Simulation summary

Formula & Space group & Case & Functional & Remark & Surface energy per unit area [J/m²] & lab value \\
\hline
IrNiGe$_{2}$ & Pmn2$_{1}$ & (100) surface, 5.4 Å thick & revPBE & doubtful: it includes the strain energy of another functional's geometry & 1.57 & - \\
Hf$_{4}$CN & Cmmm & (010) surface, 15.1 Å thick & DFT (PBE) & doubtful: it includes the strain energy of another functional's geometry & 2.15 & - \\
quartz (SiO$_{2}$) & P3$_{1}$21 & (0001) surface, 9.1 Å thick & DFT (PBEsol) & - & 2.34 & SiO2 (quartz, P3121): mean surface energy 0.78 J/m² (powder) \\
Cd$_{5}$S$_{4}$Se & R3m & (11-20) surface, 8.3 Å thick & PET-OMAD-S+D3(BJ) (machine-learned potential) & - & 0.62 & - \\
HfZrO$_{4}$ & Pmmn & (010) surface, 7.1 Å thick & DFT (PBEsol) & - & 1.14 & - \\
Ag$_{3}$In$_{2}$BiO$_{6}$ & C2/m & (010) surface, 15.3 Å thick & PBEsol+D3(BJ) & doubtful: it includes the strain energy of another functional's geometry & 1.27 & - \\
Ga$_{3}$Al$_{2}$As$_{5}$ & R3m & (11-20) surface, 4.0 Å thick & DFT (PBEsol) & - & 0.60 & - \\
GaAlNP & P3m1 & (11-20) surface, 3.5 Å thick & DFT (PBEsol) & - & 0.47 & - \\
Zr$_{2}$RuFeSe$_{2}$ & R3m & (11-20) surface, 6.3 Å thick & PET-OMat-S (machine-learned potential) & - & 1.08 & - \\
Ti$_{6}$C$_{5}$N & C2/m & (010) surface, 4.5 Å thick & DFT-LDA & - & 4.33 & - \\
Fe$_{3}$Co$_{2}$Pt & P4/mmm & (110) surface, 3.9 Å thick & DFT-LDA & doubtful: it includes the strain energy of another functional's geometry & 3.04 & - \\
LaScAl2O6 & Imm2 & (100) surface, 10.6 Å film & DFT-LDA & doubtful: it includes the strain energy of another functional's geometry & 1.54 & - \\
L12 ScIr$_{3}$ & Pm-3m & (111) surface, 9.0 Å thick & DFT (r2SCAN) & doubtful: it includes the strain energy of another functional's geometry & 2.17 & - \\
orthorhombic ZnGeN2 & Pna21 & (100) surface, 13.6 Å film & DFT (PBEsol) & - & 1.76 & - \\
MgIn & P4/mmm & (110) surface, 14.0 Å film & DFT (PBEsol) & doubtful: it includes the strain energy of another functional's geometry & 0.71 & - \\
TiO2-II & Pbcn & (001) surface, 4.9 Å film & DFT (PBE) & - & 0.82 & TiO2 (rutile, P42/mnm): mean surface energy 2.2 J/m² (calorimetry) \\